Calculated properties

Task: estimate the DFT (LDA) result for tetragonal In4RhSc5(110) surface (No. 123) (film thickness 8.9 Å).
Answer: calculated band gap 0.00 eV

Q: What does HSE12 give for monoclinic Ga2AgSc8 (No. 12)?
A: The calculated band gap is 0.00 eV.

Task: estimate the DFT-PBEsol result for monoclinic BiInTlLaSe4 (No. 10).
Answer: calculated band gap 0.00 eV

Q: What does DFT-HSE06 give for orthorhombic AlScGe(010) surface (No. 63) (film thickness 9.8 Å)?
A: The calculated band gap is 0.00 eV.

Q: What does DFT-HSE06 give for tetragonal Cu4Pt5(100) surface (No. 139) (film thickness 4.0 Å)?
A: The calculated band gap is 0.00 eV.

Q: What does DFT-HSE06 give for the (010) surface of Hf3Pt2PdZnIn2 (Amm2) (6.4 Å film)?
A: The calculated band gap is 0.00 eV.

Q: What does DFT (LDA) give for the (110) surface of Mn2AlSi (P4/mmm) (4.1 Å film)?
A: The calculated band gap is 0.00 eV.

Task: estimate the SG4 result for the (010) surface of W4Mo4Cr (Fmmm) (4.7 Å film).
Answer: calculated band gap 0.00 eV

Task: estimate the HSE12 result for tetragonal Al5CoRu4 (No. 123).
Answer: calculated band gap 0.00 eV

Q: What does HSE12s give for NaTaN2 (I-42d)?
A: The calculated band gap is 3.87 eV.

Q: What does HSEsol give for CaBe2Ge2-type Pd2SrSb2(100) surface (film thickness 6.9 Å)?
A: The calculated band gap is 0.00 eV.
When bulk Pd2SrSb2 (CaBe2Ge2 type, P4/nmm) is measured, the band gap is 0 eV (a metal, no gap).

Q: What does DFT (LDA) give for monoclinic AuTlI6 (No. 12) (remark: doubtful: it relaxed to a cell whose proportions differ from the given one's by over 8%)?
A: The calculated band gap is 0.26 eV.

Task: estimate the DFT-PBEsol result for tetragonal dicobalt boride (Co2B) (No. 139).
Answer: calculated band gap 0.00 eV
As measured, Co2B (I4/mcm) has a band gap of 0 eV (a metal, no gap).

Q: What does DFT-HSE06 give for a two-dimensional crystal of monoclinic Co3IrTe8 (No. 12) (2-layer stack)?
A: The calculated band gap is 0.00 eV.

Task: estimate the GW (G0W0 from HSE06) result for rhombohedral hafnium disulfide (HfS2) (No. 166).
Answer: calculated band gap 2.17 eV
In experiments on HfS2 (P-3m1), the band gap is 1.96 eV (indirect).

Q: What does HISS give for tetragonal Zn5Pd4Hf(110) surface (No. 123) (film thickness 8.7 Å)?
A: The calculated band gap is 0.00 eV.